TaIr2Ge2 (space group Pnnm)
functional: r2SCAN
remark: metallic, and in good metals electrons carry most of the heat
bulk over shear modulus: 1.85
longitudinal sound speed: 5.07 km/s
transverse sound speed: 2.84 km/s
mean sound speed: 3.16 km/s
Debye temperature: 376 K
minimum lattice thermal conductivity: 0.95 W/(m K)

Na2Ba6Cr2Ru2O17 (space group P63/mmc)
functional: r2SCAN
net magnetic moment: 0.0 μB/atom

C13H13NO5 (space group Pc)
functional: HSE06
theoretical band gap: 3.6 eV

PdAg4Au (space group C2/m)
functional: r2SCAN
elastic constant (C44): 50.7 GPa
elastic constant (C55): 30.4 GPa
elastic constant (C66): 50.7 GPa
elastic constant (C15): 16.1 GPa
elastic constant (C25): -1.2 GPa
elastic constant (C35): -17.4 GPa

Ca2BiSbO6 (space group R3)
functional: r2SCAN
theoretical least direct gap with spin-orbit coupling: 2.99 eV

ThAl4C4 (space group I4/m)
functional: r2SCAN
shear modulus: 113 GPa
Young's modulus: 279 GPa
Poisson ratio: 0.23
density: 5.72 g/cm³
hydrostatic bulk modulus: 172 GPa
universal anisotropy index: 0.18

HfTa3Ga2 (space group Fmm2)
functional: r2SCAN
interband ε2 (0.5 eV): 37
interband ε2 (0.75 eV): 29
interband ε2 (1 eV): 31
interband ε2 (1.25 eV): 26
interband ε2 (1.5 eV): 25
interband ε2 (2 eV): 21

Ba5Nd8Mn4O21 (space group I4/m)
functional: r2SCAN+U
electrons per atom (filled shells, Ba 5p): 5.9
band centre from the valence band top (filled shells, Ba 5p): -12.67 eV
electrons per atom (filled shells, Nd 5d): 1.3
band centre from the valence band top (filled shells, Nd 5d): -3.72 eV
electrons per atom (filled shells, Mn 3d): 5.2
band centre from the valence band top (filled shells, Mn 3d): -2.94 eV

CaHf2Rh3 (space group P4/mmm)
functional: r2SCAN
volume: 18 Å³/atom

Ba6AsTe2Cl3 (space group C2/m)
functional: r2SCAN+rVV10
volume: 36 Å³/atom

Sr2Au2Sn (space group C2/c)
functional: r2SCAN
states at the Fermi level: 0.23 per eV per atom

La2MgGa7 (space group P-4m2)
functional: r2SCAN
bulk modulus: 70 GPa

antiperovskite Sr3SbN
functional: r2SCAN+rVV10
mean Bader charge (Sr): 1.37 e
mean Bader charge (Sb): -2.08 e
mean Bader charge (N): -2.03 e

C12H18MoS6 (space group P-1)
functional: HSE06
theoretical least direct gap: 1.71 eV
theoretical band gap with spin-orbit coupling: 1.71 eV

Sr3Rh2O9 (space group R-3c)
functional: r2SCAN
electron mass (in the ab plane): 8.9 m_e
electron mass (along c): 16 m_e

MoPd (space group Pmma)
functional: r2SCAN
electrons per atom (filled shells, Mo 4d): 5.2
band centre from the Fermi level (filled shells, Mo 4d): -2.47 eV
electrons per atom (filled shells, Pd 4d): 9.1
band centre from the Fermi level (filled shells, Pd 4d): -3.85 eV

C5H10BrN3O (space group P-1)
functional: r2SCAN+rVV10
bulk modulus: 14 GPa

Ba2MgAu3Ga4 (space group P-4m2)
functional: r2SCAN
reflectance (450 nm): 50 %
reflectance (550 nm): 55 %
reflectance (633 nm): 61 %
reflectance (650 nm): 61 %

TlY(SO4)2 (space group C2/m)
functional: r2SCAN
distance to the next valence band: 0.00 eV

CH3I (space group Pnma)
functional: r2SCAN+rVV10
mean Bader charge (C): -0.24 e
mean Bader charge (H): 0.08 e
mean Bader charge (I): 0.01 e

Sr5As3 (space group P6_3/mcm)
functional: r2SCAN+rVV10
volume: 31 Å³/atom

CaIr2ZnSi (space group P4/nmm)
functional: r2SCAN
interband ε2 (3 eV): 13
interband ε2 (5 eV): 6.7

Bi2CuPdO6 (space group P2_1/c)
functional: r2SCAN
distance to the next valence band of its spin: 0.00 eV

K2AgAs (space group Cmcm)
functional: r2SCAN+rVV10
gap slope with pressure: 4.3 meV/GPa
theoretical gap slope with log volume: -0.11 eV
theoretical least direct gap slope with log volume: 0.45 eV
hydrostatic bulk modulus: 25.0 GPa